DFT results

Crystal & System & Method & Remark & Result \\
\hline
inward hopping of C at the Ir (100) facet & 1.7 × 10¹⁴ C atoms/cm², migration from the most favorable site no deeper than 2.15 Å to the most favorable one 2.15–4.3 Å deep & BEEF-vdW on rescaled rev-vdW-DF2 geometries & the real surface reconstructs, unlike this one & overall ΔE‡ (no ZPE correction) 1.74 eV \\
migration of the H atom deeper into C54-type TiSi2 at its Si-terminated (111) surface & axes a < b < c, 1.5 H atoms/nm², from its most stable site up to 2.15 Å deep to that 2.15 to 4.3 Å deep & rev-vdW-DF2 & not checked against measurements; the clean surface is partly reconstructed & overall ΔE‡ (no ZPE correction) 0.52 eV; ZPE correction to E_a -0.06 eV; kinetic prefactor (300 °C) 1.2e+13 s⁻¹ \\
amorphous SiO2 surface with 4.1 OH nm⁻² & etch step (*O)2SiF(OH) + HF(g) + NH3(g) → (*O)SiF2(OH) + *OH + NH3(g) (HF breaking the Si-O back bond, with NH3 as the proton's relay), initial first coordination shell of one Si: F at 1.59 Å and O at 1.59, 1.61, 1.63 Å, in-plane cell area 1.45 nm² & ωB97M-V//r2SCAN+rVV10 & r2SCAN+rVV10 missed its lab check on barriers; a better way to the gas may need less; one patch of a glass that a learned potential made; one site of one small amorphous model; the reference surface relaxed to a lower form; the surface is metastable, as it has a lower form & effective activation energy E_a,eff (largest uphill climb from any state to a later one, desorption included) 1.02 eV \\
(2×1) Si(100) with Cl on every dimer atom, one each & etch step (*Si)2(*SiCl)GeCl → the surface without it + GeCl2(g) (GeCl2 leaving, with its neighbour's Cl; Ge in place of the reacting Si atom), periodic surface cell, 1.18 nm² in area & rev-vdW-DF2//r2SCAN+rVV10 & r2SCAN+rVV10 missed its lab check on barriers; a spin crossing wasn't calculated; for the first to leave a perfect terrace; other bonds change too; the products lie above the transition state; the saddle covers only part of the step & effective activation energy E_a,eff (largest uphill climb from any state to a later one, desorption included) 4.28 eV \\
β-phase Si3N4(0001) at coverages of 6.0 NH2 nm⁻² and 6.0 NH nm⁻² & reaction N-SiH2I* + H → N-SiHI* + H2 (hydrogen abstraction by a radical; following N-H* + SiH2I2 → N-SiH2I* + HI; the grafted Si is bonded to one NH of the surface), simulation box cross-sectional area: 1.50 nm2 & HSE06-D3(BJ)//r2SCAN+rVV10 with a CCSD(T) cluster correction & not checked against measurements; no saddle was found & maximum rise in energy from any state to a later one on the full reaction and desorption profile 0.07 eV \\
outward O diffusion at TaSi2(10-12) (Si-terminated) & 1.0 O nm⁻², initial state: lowest-energy site 2.15–4.3 Å deep, final state: lowest-energy site ≤ 2.15 Å deep & RPBE on rescaled rev-vdW-DF2 geometries & not checked against measurements & overall ΔE‡ (no ZPE correction) 0.07 eV \\
Ru(0001) with 4.0 F per nm² on its terrace & etch step *RuF + *F → RuF2(g) (the Ru is an adatom, and takes F from the terrace), 1.01 nm² cell & rev-vdW-DF2//r2SCAN+rVV10 & not checked against measurements; the open-shell product is less sure & effective activation energy E_a,eff (largest uphill climb from any state to a later one, desorption included) 4.37 eV \\
O diffusion toward the bulk at the Si-terminated IrSi(011) surface & axes b < a < c, 1.3 O atoms/nm², from its most stable site up to 2.15 Å deep to that 2.15 to 4.3 Å deep & BEEF-vdW on rescaled rev-vdW-DF2 geometries & not checked against measurements & overall ΔE‡ (no ZPE correction) 0.81 eV \\